Computed values

We ran RS-DDH on tetragonal ordered Ba₀.₂₅Sr₀.₇₅S in P4/mmm, no. 123 and found that its calculated VBM–CBM gap is 3.73 eV. We ran RS-DDH on trigonal NiO₈Re₂ in P-3m1, no. 164 (+2% biaxial strain parallel to (0001)) and found that its calculated VBM–CBM gap is 5.73 eV. When Cu2ZnSiTe4 in I-4 is calculated with evGW0@r2SCAN, the calculated VBM–CBM gap is 1.06 eV. When Cu2ZnSiTe4 (stannite, I-42m) is measured, the band gap is 1.47 eV (300 K, direct). We ran DFT-r2SCAN on tetragonal HfMn₂Ta in P4/mmm, no. 123 and found that its calculated VBM–CBM gap is 0.00 eV. We ran BEEF-vdW on monoclinic PtV₄ in C2/m, no. 12 and found that its calculated VBM–CBM gap is 0.00 eV. When rhombohedral CSeY₂ in R-3m, no. 166 is calculated with HISS, the calculated VBM–CBM gap is 0.69 eV. When cubic HfSe in F-43m, no. 216 is calculated with DFT-HSE06, the calculated VBM–CBM gap is 0.00 eV. When trigonal Al₂Ga₄PSb₅ in P3m1, no. 156 is calculated with vdW-DF-cx, the calculated VBM–CBM gap is 0.00 eV. We ran PBEsol+D3(BJ) on trigonal SSb in P-3m1, no. 164 and found that its calculated VBM–CBM gap is 0.00 eV. We ran DFT (LDA) on LiScCu4 in F-43m and found that its calculated VBM–CBM gap is 0.00 eV. When orthorhombic B₂O₄Sr in Cccm, no. 66 is calculated with DFT-HSE06, the calculated VBM–CBM gap is 6.74 eV. We ran MGGAC on rhombohedral Ca₂PdRh₃ in R-3m, no. 166 (fixed Ca₂Rh₃Ni cell) and found that its calculated VBM–CBM gap is 0.00 eV. We ran SG4 on inverse perovskite InNTi₃ (uniaxial strain ε = +3% along [001]) and found that its calculated VBM–CBM gap is 0.00 eV. When monoclinic AsPPdRb₂ in P2₁/m, no. 11 (-2.4% biaxial strain parallel to (001)) is calculated with DD-RSH-CAM, the calculated VBM–CBM gap is 1.87 eV. When orthorhombic Ba₂CaF₆ in Immm, no. 71 (fixed Ba₂PbF₆ cell) is calculated with PBE0, the calculated VBM–CBM gap is 9.09 eV. We ran DFT-HSE06 on tetragonal ordered Rb₀.₅Na₀.₅MgSb in P4mm, no. 99 and found that its calculated VBM–CBM gap is 1.50 eV.